When the (001) surface of HfCrSi in Pnma (11.7 Å film) is calculated with SevenNet-l3i5 (machine-learned potential), the surface energy γ is 2.11 J m-2.

We ran r2SCAN on the (010) surface of CoPS in P21/c (13.4 Å film) and found that its surface energy γ is 1.55 J m-2.

When a (10$\bar{1}$0)-oriented surface of rhombohedral Al$_{4}$NiPt$_{2}$ in R$\bar{3}$m (t$_{film}$ = 3.6 Å) is calculated with r2SCAN, the surface energy γ is 1.83 J m-2.

When a (001)-oriented surface of orthorhombic Ba$_{2}$F$_{6}$Pb in Immm (t$_{film}$ = 6.4 Å) is calculated with r2SCAN, the surface energy γ is 0.53 J m-2.

We ran r2SCAN on a (100)-oriented surface of tetragonal Ga$_{2}$Ni$_{5}$Sb in I4/mmm (t$_{film}$ = 5.6 Å) and found that its surface energy γ is 1.55 J m-2.

We ran optB88-vdW on a (110)-oriented surface of tetragonal Cd$_{2}$PoS in I$\bar{4}$2d (t$_{film}$ = 8.9 Å) (remark: doubtful: it includes the strain energy of another functional's geometry) and found that its surface energy γ is 0.41 J m-2.

We ran MACE-MPA-0 (machine-learned potential) on a (110)-oriented surface of orthorhombic AlCr in Imma (t$_{film}$ = 6.1 Å) and found that its surface energy γ is 1.99 J m-2.

When a (100)-oriented surface of monoclinic Hf$_{2}$Ni$_{2}$Zn$_{3}$ in C2/m (t$_{film}$ = 12.3 Å) is calculated with optPBE-vdW (remark: doubtful: it includes the strain energy of another functional's geometry), the surface energy γ is 1.97 J m-2.

When a (110)-oriented surface of tetragonal AuHf$_{4}$Ir in P4/mmm (t$_{film}$ = 9.1 Å) is calculated with SevenNet-0 (machine-learned potential), the surface energy γ is 1.53 J m-2.

We ran HSE06 on a (010)-oriented surface of monoclinic As$_{3}$BGa$_{3}$N in Cm (t$_{film}$ = 3.7 Å) (remark: doubtful: it includes the strain energy of another functional's geometry) and found that its surface energy γ is 0.15 J m-2.

When a (010)-oriented surface of cobaltite (AsCoS) (t$_{film}$ = 11.0 Å) is calculated with PBEsol+U, the surface energy γ is 1.53 J m-2.

We ran PBEsol on a (11$\bar{2}$0)-oriented surface of rhombohedral AuNSr$_{2}$ in R3m (t$_{film}$ = 5.7 Å) and found that its surface energy γ is 0.76 J m-2.

When a (100)-oriented surface of tetragonal AsCuGeZr in P4/nmm (t$_{film}$ = 9.2 Å) is calculated with r2SCAN+SOC (remark: doubtful: it includes the strain energy of another functional's geometry), the surface energy γ is 1.59 J m-2.

We ran r2SCAN+D3(BJ)-ATM on a (110)-oriented surface of tetragonal HfMoO$_{4}$ in I4$_{1}$/amd (t$_{film}$ = 3.5 Å) and found that its surface energy γ is 1.34 J m-2.

We ran PBEsol on a (100)-oriented surface of monoclinic La$_{6}$RuTe$_{5}$ in C2/m (t$_{film}$ = 11.0 Å) and found that its surface energy γ is 0.92 J m-2.

When a (10$\bar{1}$0)-oriented surface of hexagonal GeHfNi in P6$_{3}$mc (t$_{film}$ = 3.5 Å) is calculated with r2SCAN, the surface energy γ is 2.23 J m-2.

When a (10$\bar{1}$1)-oriented surface of rhombohedral Co$_{2}$Sn$_{4}$Zn in R$\bar{3}$m (t$_{film}$ = 10.8 Å) is calculated with PBEsol, the surface energy γ is 1.02 J m-2.

When a (001)-oriented surface of orthorhombic Bi$_{2}$CaSn$_{2}$ in Cmcm (t$_{film}$ = 4.6 Å) is calculated with HSE06 (remark: doubtful: it includes the strain energy of another functional's geometry), the surface energy γ is 0.34 J m-2.

We ran Stillinger-Weber (force field) on a (10$\bar{1}$0)-oriented surface of trigonal Cd$_{6}$S$_{2}$Se$_{3}$Te in P31m (t$_{film}$ = 6.4 Å) and found that its surface energy γ is 0.81 J m-2.

We ran optPBE-vdW on a (100)-oriented surface of tetragonal Ga$_{2}$In$_{3}$Sb$_{5}$ in I$\bar{4}$m2 (t$_{film}$ = 9.0 Å) (remark: doubtful: it includes the strain energy of another functional's geometry) and found that its surface energy γ is 0.47 J m-2.

When a (001)-oriented surface of tetragonal F$_{6}$Li$_{2}$Sn in P4$_{2}$/mnm (t$_{film}$ = 4.6 Å) is calculated with PET-OMat-S+D3(BJ) (machine-learned potential), the surface energy γ is 0.42 J m-2.

We ran r2SCAN on a (010)-oriented surface of monoclinic Au$_{2}$Pd$_{5}$Zn$_{2}$ in C2/m (t$_{film}$ = 4.0 Å) and found that its surface energy γ is 1.50 J m-2.

When a (010)-oriented surface of monoclinic Sn$_{2}$SrTe$_{3}$ in C2/m (t$_{film}$ = 6.8 Å) is calculated with r2SCAN, the surface energy γ is 0.58 J m-2.

When a (001)-oriented surface of tetragonal BiMg$_{8}$ in I4/mmm (t$_{film}$ = 8.9 Å) is calculated with optB86b-vdW (remark: doubtful: it includes the strain energy of another functional's geometry), the surface energy γ is 0.75 J m-2.

We ran MACE-MPA-0 (machine-learned potential) on a (100)-oriented surface of tetragonal Al$_{2}$HfTi$_{2}$ in P4/mbm (t$_{film}$ = 14.7 Å) and found that its surface energy γ is 1.83 J m-2.

We ran PBEsol on a (010)-oriented surface of orthorhombic LiO$_{3}$ in Imm2 (t$_{film}$ = 9.9 Å) and found that its surface energy γ is 0.46 J m-2.

We ran HSE06 on a (100)-oriented surface of tetragonal LiO$_{2}$RbZn in I$\bar{4}$m2 (t$_{film}$ = 3.5 Å) and found that its surface energy γ is 0.48 J m-2.

We ran PET-OMat-S (machine-learned potential) on a (11$\bar{2}$0)-oriented surface of trigonal O$_{8}$SiSrV$_{2}$ in P$\bar{3}$ (t$_{film}$ = 7.9 Å) and found that its surface energy γ is 1.98 J m-2.

We ran PET-MAD-S 1.6 (machine-learned potential) on the (110) surface of Sr4Ca3 in I4/mmm (9.7 Å film) and found that its surface energy γ is 0.44 J m-2.

We ran PBEsol on a (110)-oriented surface of chalcopyrite MgSb$_{2}$Sn (t$_{film}$ = 6.9 Å) and found that its surface energy γ is 0.50 J m-2.

We ran HISS on a (100)-oriented surface of tetragonal Au$_{4}$BaLa in I$\bar{4}$m2 (t$_{film}$ = 4.2 Å) (remark: doubtful: it includes the strain energy of another functional's geometry) and found that its surface energy γ is 0.75 J m-2.

When a (100)-oriented surface of monoclinic Co$_{2}$Ni$_{5}$Pd$_{2}$ in C2/m (t$_{film}$ = 20.5 Å) is calculated with EAM (force field), the surface energy γ is 2.13 J m-2.